Crystal, Space group, System, Theory, Remark, Result
bare rutile TiO2(110), -, "reaction Ti(hfac)4* + 4 H* (on O) → Ti vacancy holding 4 H + Ti(hfac)4(g) at a top Ti atom (originally bonded to 5 O), 1.15 nm² cell", HSE06-D3(BJ)//r²SCAN+rVV10, not checked against measurements; crowded by its periodic images; sensitive to the slab's thickness, desorption energy (E_des) of the etch product 2.04 eV
"S_Se point defect in 1L Janus WSSe (2H), free-standing", -, -, HSE06, "such sites, shapes and spins missed their lab check", total magnetic moment (spin only) in charge state 0 0.0 Bohr magnetons
Al3Sc, "Pm-3m, no. 221", tantalum-on-scandium substitution (Ta_Sc), r²SCAN + defect scattering theory, not checked against measurements, Δρ0/c in the dilute limit 5.72 μΩ cm per at.%
NbO, "Pm-3m, no. 221", r²SCAN geometry, LAK, -, "specific Sharvin conductance, (001) plane 0.656 ×10¹⁵ S/m²; specific Sharvin conductance, (110) plane 0.639 ×10¹⁵ S/m²; specific Sharvin conductance, (111) plane 0.620 ×10¹⁵ S/m²"
"Ca and Ti co-doped wurtzite GaN (4.17% and 4.17% of cation sites, respectively)", -, "unstressed, one Ga44Ca2Ti2N48 SQS, +P to −P along the lowest unconstrained path located, 48 f.u. switched", LDA, not checked against measurements, barrier height for polarization switching 107.8 meV per formula unit
monoclinic ZrO2, P21/c, "Zn on Zr's site, charge -2, no free-carrier scattering, averaged over directions", r²SCAN + T-matrix and Boltzmann transport, this method missed its lab check on dopants that give free carriers; the defect's scattering is probably a little low; the host's anharmonic force constants fit less well than usual, number density of defects degrading the 300 K lattice thermal conductivity by 10% 3.7e+19 cm⁻³; number density of defects degrading the 300 K lattice thermal conductivity by 50% 6.4e+20 cm⁻³
"N–Te pair (neutral atoms, isolated)", -, "lowest-energy electronic solution found, classical scattering integral over the repulsive part of the pair potential, energy as ECM", scalar-relativistic ωB97M-V, not checked against measurements, momentum-transport cross section for collisions at 100 eV 3.11 Å²; momentum-transport cross section for collisions at 300 eV 1.79 Å²; momentum-transport cross section for collisions at 1000 eV 0.858 Å²; momentum-transport cross section for collisions at 3000 eV 0.380 Å²
RhCp(CO)2 adsorbed on Rh(211), -, -, RPBE//rev-vdW-DF2, the same calculation in rev-vdW-DF2 missed its lab check; a bond is so stretched that an adsorbate may be little more than its pieces, "adsorption energy E_ads (negative = bound) -2.58 eV; E_form using solid Rh and CH4, H2O and H2 gases as references 8.01 eV"
the reaction AlCpI2* → AlCpI* + I* on Al-terminated γ-TiAl(110), -, -, rev-vdW-DF2, "the barrier may be too low, as DFT didn't follow the whole path", "Al-I bond length in the transition state (breaking bond) 3.73 Å; magnitude of the imaginary vibrational wavenumber at the saddle point, slab kept rigid 12 1/cm; net adsorbate charge at the transition state from Bader analysis -1.20 e; ZPE correction to the forward barrier 0.03 eV"
SiF2 on the (111) surface of molybdenum, -, -, detailed balance with unit sticking on r²SCAN+rVV10//rev-vdW-DF2, the same calculation in rev-vdW-DF2 missed its lab check on binding energies, log10 k_des(200 °C) in s⁻¹ -20.8; log10 k_des(300 °C) in s⁻¹ -14.3; log10 k_des(400 °C) in s⁻¹ -9.7
AlH(N(CH3)2)2 adsorbed on Al-terminated θ-CuAl2(001), -, -, rev-vdW-DF2, -, ΔE_ZPE upon adsorption 0.06 eV; ΔΦ (after minus before adsorption) at one adsorbate per 1.46 nm² -0.51 eV; highest unscaled harmonic adsorbate frequency ω_max 3022 1/cm
H-covered Ge(110) with one adatom bound to each topmost Ge, -, "etch step (*Ge)(*GeH)2GeH + HBr(g) → (*Ge)(*GeH)2GeBr + H2(g) (HBr replacing H), lateral cell size: 1.36 nm²", RPBE//r²SCAN+rVV10, r2SCAN+rVV10 missed its lab check on barriers; includes a rearrangement after desorption, "overall activation energy (maximum energy rise from any state to any later state, desorption included) 1.19 eV"
"F–Te pair (neutral atoms, isolated)", -, "lowest state found, E(AB) − E(A) − E(B)", scalar-relativistic Hartree-Fock, not checked against measurements, V(r = 1.1 Å) 45.61 eV; V(r = 1.2 Å) 25.79 eV; V(r = 1.3 Å) 13.82 eV; V(r = 1.4 Å) 6.693 eV; V(r = 1.5 Å) 2.551 eV; V(r = 1.6 Å) 0.237 eV
gas-phase negative ion formation via e⁻ + CH2I2 → CHI2⁻ + H, -, -, CCSD(T)//ωB97X-D3(BJ), not checked against measurements, thermochemical onset at 0 K 2.14 eV
"hydroxylated monoclinic HfO2(-111) surface with terminal and bridging OH densities of 2.3 and 2.3 nm⁻², respectively", -, "reaction O-H* + Hf(MeCp)2Me(OMe) → O-Hf(MeCp)Me(OMe)* + MeCpH (first ligand exchange), 1.31 nm² simulation cell", rev-vdW-DF2//r²SCAN+rVV10, not checked against measurements, "pre-reaction adsorption energy, negative when bound -1.09 eV; ΔE_rxn from the separated reactants to the separated products -1.39 eV; energy change from the separated reactants to the separated products, at the energetically preferred site found -1.86 eV; reaction energy from separated reactants to adsorbed products, before desorption -1.85 eV; energy required to desorb the gaseous product 0.46 eV"
a-InGaZnO4 (6.9 OH/nm²), -, "surface O atom (bonded to H and Ga, and to Hf of the adsorbate; 0.8 Å above the adsorbate-free surface's top heavy atom) beside the adsorbed product of the step O-H* + HfCl4 → O-HfCl3* + HCl, surface coverage 0.86 nm⁻²", r²SCAN on r²SCAN+rVV10 geometries, "one small patch, and a learned potential made the glass; the surface is metastable, as it has a lower form; the product may have lower forms", "Q_Bader of O (ground state) -1.29 e; QTAIM charge of O in the presence of the core hole, including the hole's charge -0.79 e"
gaseous SiH(CF3), -, name: hydrido(trifluoromethyl)silicon, binary-encounter-Bethe (BEB) theory on Hartree-Fock orbitals with an ωB97M-V threshold, not checked against measurements, maximum total electron-impact ionization cross section 7.53 Å²; electron ionization (EI) cross-section peak energy 94 eV
polar orthorhombic HfO2 (space group 29) with cation-site Sr at 3.12% and compensating O vacancies on 1.56% of the O sublattice, -, "film constrained in plane to the (001) net of the polar phase, biaxially strained by +3%, own lowest-energy orientation, alloy modeled by one Hf31SrO63 SQS", r²SCAN+rVV10, -, mean Bader charge on Sr atoms 1.60 e; mean Bader charge on Hf atoms 2.73 e; mean Bader charge on O atoms -1.37 e
"Zn and Zr co-doped wurtzite GaN (4.17% and 4.17% of cation sites, respectively)", -, "no applied stress, one SQS realization with cell contents Ga44Zn2Zr2N48", r²SCAN+rVV10, not checked against measurements, longitudinal sound velocity v33^D 7.88 km/s
"NH2/NH-terminated amorphous Si3N4 (4.3 NH2/nm², 4.3 NH/nm²)", -, "reaction [C2H3O2]* + Hf(OiPr)4 → OiPr* + [C2H3O2]Hf(OiPr)3 (Hf(OiPr)4 = tetraisopropoxohafnium) at a full inhibitor layer of acetic acid (bound by AcOH + NH2* → C2H3O2* + NH3; 4.3 per nm²), 1.16 nm² surface unit cell, gas-phase pressure of 10 Pa", transition-state theory on optB88-vdW//r²SCAN+rVV10, not checked against measurements; crowded by its periodic images; its edge-sharing tetrahedra may be unusually reactive; one patch of a glass that a learned potential made; the slab has a lower form; with estimated vibrations, "log10(net TOF / s⁻¹) at 150 °C, without competing reactions -21.1; log10(net TOF / s⁻¹) at 250 °C, without competing reactions -18.4; log10(net TOF / s⁻¹) at 350 °C, without competing reactions -16.5"
"H-terminated Si(100)-(2×1), one H per surface dimer atom", -, "reaction Si-H* + HfI4 → Si-I* + HfHI3, 1.18 nm² periodic slab model", ωB97M-V//r²SCAN+rVV10, r2SCAN+rVV10 missed its lab check on barriers, "barrier height measured from the adsorbed state 1.05 eV; transition-state level, with the zero of energy at the separated reactants 0.43 eV"
"aqueous SiF3-OSiF3 + HF reaction (Si–O cleavage, SiO2 cluster model)", -, "extra explicit waters: 3, etchant: 1 M, mechanism: associative", ωB97M-V/C-PCM//B3LYP-D4, this method missed its lab check, "ΔG of the reactant complex vs. separated reactants (25 °C) 24.5 kJ mol⁻¹; free energy of activation from the separated reactants to the first transition state at 25 °C (Si–F bond formation with 2 hydrogen transfers) 29.0 kJ mol⁻¹; free energy of intermediate 1 (adduct) at 25 °C with respect to the separated reactants 2.8 kJ mol⁻¹; ΔG‡(TS2) with respect to the separated reactants for Si–O bond formation at 25 °C 13.5 kJ mol⁻¹; G(INT2, adduct) − G(separated reactants) at 25 °C 18.4 kJ mol⁻¹; product-complex free energy at 25 °C, referenced to the free reactants 20.0 kJ mol⁻¹"
Mo5Si3, "I4/mcm, no. 140", "(101) surface, outer planes as cut: Mo/MoSi/Mo/Si at depths of 0.0/0.1/0.2/0.5 Å, axes: 9.7 × 9.7 × 4.9 Å", rev-vdW-DF2, not checked against measurements, specific surface energy (at mid-range chemical potentials) 3.08 J/m^2; specific surface energy (Si-poor limit) 3.07 J/m^2; specific surface energy (Si-rich limit) 3.09 J/m^2
the transition state of the gas-phase oxidative addition PtCl2(CO)2 + SiH4 → PtH(SiH3)Cl2(CO)2, -, singlet path, ωB97X-D3(BJ), -, interatomic distance R(Si-H) of the cleaving bond 1.61 Å; MBO(Si–H) for the breaking bond 0.67; length of the forming Pt–Si bond 2.65 Å; Mayer bond order of the forming Pt-Si bond 0.32; length of the forming Pt–H bond 1.78 Å; Mayer bond order of the forming Pt-H bond 0.25